First-principles data

With HISS, we obtain for an O-vacancy–S complex near the interface of SiO2 on the basal polar faces of 4H-SiC (0.9 Å into a-SiO2 from interface 1 (a-SiO2 on Si-face (0001) 4H-SiC)) (remark: one site in one model; its rebonding leaves an atom further out short of a bond; not checked against measurements) a sulfur binding energy (positive when bound, relative to the free atom) for a charge-conserving reaction at q = +2 of 2.09 eV.
With r²SCAN, we obtain for an O vacancy with added S near the interface of amorphous Al2O3 on amorphous InGaZnO4 (0.6 Å into the amorphous Al2O3 from interface 1) (remark: one site in one model; a lower structure may be missing; the passivant doesn't stay bonded at the defect; includes a wider rearrangement of the stack; an unsure charge correction; its depth differs with its charge; not checked against measurements) an E_bind of S (isolated-atom reference, positive = stable against loss of the atom), EF at the amorphous InGaZnO4 VBM of 3.28 eV.
With HISS, we obtain for a Si dangling bond (backed by two N and one O) with added S near the interface of SiO2 on Si3N4 (0.7 Å into the amorphous Si3N4 from interface 2) (remark: one site in one model; the site was built around H, so may be tight; a lower structure may be missing; not checked against measurements) a sulfur binding energy (positive when bound, relative to the free atom) for a charge-conserving reaction at q = 0 of 3.12 eV, a sulfur binding energy (positive when bound, relative to the free atom) for a charge-conserving reaction at q = -1 of 3.78 eV, a sulfur binding energy (positive when bound, relative to the free atom) for a midgap Fermi level in amorphous Si3N4 of 3.39 eV and a binding energy with respect to atomic S (positive = exothermic binding) at EF = EC of amorphous Si3N4 of 3.78 eV.